Calculated properties

## alpha-quartz SiO2 (P3221), Cr on Si's site, charge -2, spin 2, about C2 symmetry, nucleus: O with 1 Si at 1.56 Å and 1 Cr at 1.98 Å, 1.98 Å from the atom with the most spin, mean of 2 alike
r²SCAN on HSE06 geometries results
remark: in a test radical the isotropic part was over 25% off the all-electron value
a_iso(¹⁷O): 0.59 MHz
anisotropic ¹⁷O hyperfine coupling constant b (A∥ = a + 2b): 1.03 MHz

## 8-formula-unit perovskite BaTiO₃ cell containing 2 La in place of Ba and 1 vacant Ba site, most favorable arrangement found, cell and ions relaxed, space group Cm (No. 8), referred to pseudo-cubic axes a ≤ b ≤ c
LDA results
remark: the same calculation in PBEsol on the r2SCAN+rVV10 structure missed its lab check
electronic contribution to the permittivity along a: 6.51
bb component of the electronic dielectric tensor: 6.61
high-frequency relative permittivity parallel to the c axis: 6.61

## clean, distorted cubic TaN(100) surface, surface Ta atom (bonded to 5 N, and to I of the adsorbate; 0.6 Å below the adsorbate-free surface's top heavy atom; one of 2 alike) beside reacted SiH2I2 (split into H2ISi (on Ta) and I (on Ta)), surface coverage 0.65 nm⁻²
r²SCAN on r²SCAN+rVV10 geometries results
remark: the thin slab distorts; the surface is metastable, as it has a lower form; other products may be lower
Bader atomic charge q(Ta) in the electronic ground state: 1.84 e
Bader atomic charge q(Ta) in the core-hole final state, hole charge counted: 1.33 e
spread of the Ta 4f7/2 initial-state shifts across like atoms (highest minus lowest): 0.08 eV

## amorphous TiO₂ with 4.1 OH per 100 Å² of surface, reaction Ru(acac)3 → Ru(acac)2* + acac* (Ru(acac)3 = tris(acetylacetonato)ruthenium), 1.46 nm² supercell
r²SCAN+rVV10 results
remark: this method missed its lab check on barriers; a lower, reacted state exists; one patch of a glass that a learned potential made
ΔE‡ (from the adsorbed state): 1.45 eV

## CH on P's site in free-standing monolayer phosphorene
rev-vdW-DF2 results
remark: not checked against measurements
formation energy when neutral (from graphite, H2 gas and black P): 0.56 eV
formation energy when neutral (with P from the monolayer itself and the rest from the elements): 0.66 eV

## an adlayer of iPr-amd on Al/Co-terminated CoAl(110), 1.6 nm² cell, iPr-amd: N,N'-diisopropylacetamidinate
optB88-vdW//rev-vdW-DF2 results
remark: not checked against measurements; the program warned about an electronic state
ΔEf per adsorbate at θ = 0.6 nm⁻² (ref. CH₄(g), NH₃(g), H₂(g)): 5.01 eV

## elementary step SiHBr₂* + * → SiBr₂* + H* on tetragonal WSi₂(112) with Si termination
optB88-vdW//rev-vdW-DF2 results
remark: not checked against measurements
ΔrE for separately adsorbed species: -0.29 eV

## formation of RuO₃(NH₂)(OH) from RuO₄ and NH₃ via gas-phase addition
ωB97M-V//ωB97X-D3(BJ) results
remark: not checked against measurements; a species has a lower, rearranged form
ΔH of reaction at 298 K: 95.9 kJ/mol
Gibbs free energy change for the reaction at 100 °C and 1 bar: 142.5 kJ/mol
Gibbs free energy change for the reaction at 200 °C and 1 bar: 154.9 kJ/mol
Gibbs free energy change for the reaction at 300 °C and 1 bar: 167.0 kJ/mol
Gibbs free energy change for the reaction at 400 °C and 1 bar: 178.9 kJ/mol

## amorphous phase of In-Ga-Zn-O with 2:2:1 cation stoichiometry, Ga atom (bonded to 4 O at 1.84 to 1.95 Å), pristine, quenched model 7
LAK on r²SCAN geometries results
remark: such values missed their lab check; a learned potential made the glass
⁷¹Ga quadrupolar coupling constant C_Q: 18.1 MHz

## NH2 adsorbed on bare Ti(0001), coverage 0.84 per nm², intact
rev-vdW-DF2 results
remark: the program warned about an electronic state; at best metastable, as a reacted form is lower in r2SCAN+rVV10
shortest N(adsorbate)-Ti(surface) bond length: 2.19 Å

## gas-phase ligand-exchange TS for RhCl(PF₃)₂ + Zn(C₂H₅)₂ → Rh(C₂H₅)(PF₃)₂ + Zn(C₂H₅)Cl, S = 0 pathway
ωB97X-D3(BJ) results
imaginary frequency magnitude: 36 cm^-1
Rh–C bond length (additional bond between the reactants): 2.53 Å
Rh-C Mayer bond order (extra bond between the reactants): 0.24
Rh–H bond length (additional bond between the reactants): 1.96 Å
Rh-H Mayer bond order (extra bond between the reactants): 0.17
Hirshfeld fragment charge (first reactant): 0.07 e

## interstitial O in amorphous In-Ga-Zn oxide (In:Ga:Zn = 10:1:1), at a site where it rests at charge 0 as a peroxide ion, with O bonded to Zn at 2.00 Å, In at 2.14 Å, and O bonded to In at 2.17 Å, In at 2.41 Å
HSE06 results
remark: a learned potential made the glass; not checked against measurements, and a related check on crystals missed; the RPA puts such levels lower in energy; one site in one model
transition level ε(0/2-) measured down from the CBM: 0.58 eV

## an O vacancy near the interface of amorphous HfO2 on amorphous InGaZnO4, 2.4 Å into the amorphous InGaZnO4 from interface 1, at a site bonded to 1 Ga + 2 In + 1 Zn
TASK results
remark: one site in one model; shallow levels aren't counted; includes a wider rearrangement of the stack; a lower structure may be missing
most stable defect charge state with the Fermi energy at the amorphous InGaZnO₄ valence-band edge: 2 e
thermodynamically stable charge state for EF at the a-InGaZnO₄ CBM: 0.00 e

## bare TiN(100) surface, reaction Mo(NtBu)2(NMe2)2 → Mo(NtBu)2(NMe2)* + NMe2* (Mo(NtBu)2(NMe2)2 = bis(tert-butylimido)bis(dimethylamido)molybdenum), 1.78 nm² supercell
rev-vdW-DF2//r²SCAN+rVV10 results
remark: r2SCAN+rVV10 missed its lab check on barriers
ΔE‡ (from the adsorbed state): 1.33 eV
transition-state level, with the zero of energy at the separated reactants: -2.18 eV

## adsorbed NH₂NH on Ru(0001) with preadsorbed O at 9.8 atoms/nm², surface cell area 1.02 nm²
rev-vdW-DF2 results
net charge of the adsorbed species by Bader analysis: -0.12 e
adsorption-induced work function change: -1.13 eV
highest-frequency harmonic mode of the adsorbate: 3359 cm^-1

## reactant-side complex on the gas-phase abstraction pathway from SiH₃N(CH₃)₂ + Cl to SiH₃N(CH₂)(CH₃) + HCl, doublet state
ωB97M-V//ωB97X-D3(BJ) results
remark: not checked against measurements
enthalpy at 298 K with respect to the infinitely separated reactants: -83.5 kJ/mol

## Ga₂O₃ (amorphous), O atom (bonded to 3 Ga; 3.05 Å from the defect) at an O vacancy (charge +2; the missing O was bonded to 3 Ga; nearest metals Ga at 1.9 Å, Ga at 2.1 Å, Ga at 2.3 Å, Ga at 3.0 Å and Ga at 3.1 Å)
LAK on r²SCAN geometries results
remark: such values missed their lab check; a learned potential made the glass; includes a lasting rearrangement of the glass
¹⁷O quadrupolar coupling constant C_Q: 5.90 MHz

## bare wurtzite ZnO(10-10), reaction Hf(NEtMe)4 → Hf(NEtMe)3* + NEtMe* (dissociative adsorption), 1.34 nm² cell
HSE06-D3(BJ)//r²SCAN+rVV10 results
remark: not checked against measurements; charge probably enters the slab's conduction band, so it's sensitive to the k-mesh and method; other bonds change too
reaction energy from separated reactants to product: -3.45 eV

## hydroxylated monoclinic ZrO2(-111), with 4.5 bridging OH per nm², reaction O-H* + MoCl5 → O-MoCl4* + HCl at a full inhibitor layer of acetic acid (bound by AcOH + OH* → C2H3O2* + H2O; 4.5 per nm²), less one molecule per cell,, 1.33 nm² cell, gas at 10 Pa
transition-state theory on rev-vdW-DF2//r²SCAN+rVV10 results
remark: not checked against measurements; an unconfirmed saddle; with estimated vibrations
log10 of the site-normalised net rate (s⁻¹) at 250 °C, parallel reactions not considered: -0.3
log10 of the site-normalised net rate (s⁻¹) at 400 °C, parallel reactions not considered: -0.3
log10 of the site-normalised net rate (s⁻¹) at 550 °C, parallel reactions not considered: -0.3

## CH₂F₂/RuAl(110), clean surface, molecular adsorption, coverage 1.00 nm⁻²
r²SCAN+rVV10 results
d_min(F_ads···Ru_surf), nonbonded: 2.77 Å
largest-magnitude change in C-F bond length on adsorption (signed): 0.008 Å
largest-magnitude change in C-H bond length on adsorption (signed): -0.002 Å

## N_O in amorphous In-Zn oxide (In:Zn = 1:3), O site with initial bond lengths O–Zn 1.98, 2.03, 2.04 Å and O–In 2.06 Å, Fermi level at the CBM, chemical potentials from ½N₂ and ½O₂
r2SCAN results
remark: a learned potential made the glass; not checked against measurements, and a related check on crystals missed; one site in one model
formation energy in charge state +1: 5.07 eV
formation energy in charge state -1: 4.41 eV

## SiO₂/Si₀.₇₅Ge₀.₂₅(110) strained to Si, Si dangling bond (backed by three Si, a centre of the Pb family) near the interface, 0.9 Å into the Si0.75Ge0.25 from interface 1, total charge 0, reaction: Si• + HCl → Si-Cl + H
HISS + transition-state theory with a kT/h prefactor results
remark: one path at one site in one model; the released atom ends up bonded, not free; not checked against measurements
common logarithm of the forward rate coefficient in s⁻¹, with zero-point correction, at 125 °C: 10.9
common logarithm of the forward rate coefficient in s⁻¹, with zero-point correction, at 400 °C: 11.9

## insertion reaction MoOF₄ + SiCl₂ → MoO(SiCl₂F)F₃ in the gas phase
PW6B95-D3(BJ)//ωB97X-D3(BJ) results
remark: the same calculation in ωB97M-V missed its lab check on transition metals' reaction enthalpies
ΔH of reaction at 298 K: -179.8 kJ/mol

## monoclinic HfO₂, interstitial molybdenum (Moᵢ), total magnetic moment 0 μB for q = 0 and 1 μB for q = -1, metastable configuration at q = 0
HSE06 results
remark: a lower electronic state was found; the host also self-traps holes; such values missed their lab check
luminescence band width at 0 K for capture of a hole by the defect with charge -1: 0.39 eV

## splitting of a free ZnFI molecule into neutral ZnF and I fragments
CCSD(T)//ωB97X-D3(BJ) results
remark: not checked against measurements
bond dissociation energy at 0 K: 3.27 eV

## COOH on the mixed cobalt/silicon-terminated CoSi (100) surface
rev-vdW-DF2 results
net charge of the adsorbed species by Bader analysis: -0.69 e
adsorption-induced work function change at a coverage of one adsorbate per 1.17 nm²: 0.05 eV
highest-frequency harmonic mode of the adsorbate: 3611 cm^-1

## amorphous In-Ga oxide (In:Ga = 1:1), Ga atom (bonded to 5 O at 1.85 to 2.01 Å), defect-free, quenched sample 2
HSE06 on r²SCAN geometries results
remark: such values missed their lab check; a learned potential made the glass
⁷¹Ga quadrupolar coupling constant C_Q: -16.7 MHz

## an O vacancy near the interface of amorphous HfO2 on monolayer WSe2, 2.0 Å into the amorphous HfO2 from interface 2, at a site bonded to 3 Hf
HSE06+D3(BJ) results
remark: one site in one model; one charge is only metastable; a lower structure may be missing; this method missed its lab check
CTL (+2/+1) referenced to the VBM of single-layer WSe₂: 1.80 eV
transition level below conduction band of monolayer WSe2 (+2/+1): -0.05 eV
E(+2/+1) − EV, with EV of amorphous HfO₂: 4.09 eV
Ec − E(+2/+1), amorphous HfO₂: 1.46 eV

## vanadium on Se's site in free-standing monolayer 2H-WSe₂
HSE06 results
remark: such values missed their lab check
transition level ε(1+/0) measured from the VBM: 0.34 eV
transition level ε(1+/0) measured down from the CBM: 1.73 eV
ε(+1/0) vs. vacuum: -5.13 eV
transition level ε(0/1-) measured from the VBM: 1.57 eV
transition level ε(0/1-) measured down from the CBM: 0.51 eV
ε(0/-1) vs. vacuum: -3.91 eV

## gaseous CHI3, name: triiodomethane
binary-encounter-Bethe (BEB) theory on Hartree-Fock orbitals with an ωB97M-V threshold results
remark: not checked against measurements
maximum total electron ionization cross section σ_max: 17.5 Å²
electron energy at the ionization cross section maximum: 56 eV

## Cu substituting for Ru at the coincidence interface of RuAl(110) with Si-terminated 3C-SiC(111), most stable site, one solute atom per 1.64 nm², matched at 13:20 surface cells, rotated by 16.1°, SiC strained by 0.8% and -1.3%
r2SCAN results
remark: an idealized interface, with no sites tried inside the SiC; the host has moments that may be an artifact
solute-to-nearest-Si distance for the Cu solute: 2.47 Å
solute-to-nearest-Al distance for the Cu solute: 2.51 Å
solute-to-nearest-Ru distance for the Cu solute: 2.79 Å
solute-to-nearest-C distance for the Cu solute: 3.26 Å
atoms-in-molecules (AIM) charge of the Cu solute atom: -0.72 e
Hirshfeld magnetic moment of the Cu solute: 0.00 μB

## reaction CuCl* + Al* → AlCl* + Cu* on Al-terminated θ-CuAl2(001)
harmonic transition-state theory on optB88-vdW//rev-vdW-DF2 results
remark: the same calculation in rev-vdW-DF2 missed its lab check on barriers; the saddle is only one stage's, and another may be higher; DFT didn't follow the whole path
log₁₀(k1/s⁻¹), forward step, per site with θ = 1 for each adsorbed reactant, T = 200 °C: 6.9
log₁₀(k1/s⁻¹), forward step, per site with θ = 1 for each adsorbed reactant, T = 300 °C: 7.9
log₁₀(k1/s⁻¹), forward step, per site with θ = 1 for each adsorbed reactant, T = 400 °C: 8.7